When an O atom (bonded to 2 Ga and 1 Zn; 2.88 Å from the defect) at interstitial H (charge -1; as a hydroxyl; nearest metals Zn at 2.5 Å, In at 2.9 Å, Ga at 3.3 Å, Ga at 3.4 Å and Zn at 3.6 Å) in a-InGaZnO₄ (low density, 4.75 g/cc) is calculated with r²SCAN (remark: not checked against measurements; a learned potential made the glass; it may ionize in a larger cell; metals trap two of the electrons, and in HSE06 such forms are almost never as stable as charge +1; without the cell's charged background, about 0.2 eV higher per unit of positive charge; with the core hole its sign may differ), the O 1s binding energy shift in the initial-state approximation, relative to the O mean in the pristine film is 0.19 eV and the initial-state O 1s core-level binding energy shift relative to the same atom in the defect-free structure is -0.02 eV.